Calculated properties

| formula | symmetry | theory | remark | relative energy taking the Pmm2 atomic ordering with 29% unlike-species pairs as zero [meV per atom] |
|---|---|---|---|---|
| monoclinic In4NP2As | C2 | HISS | doubtful: it includes the strain energy of another functional's geometry | -29.96 |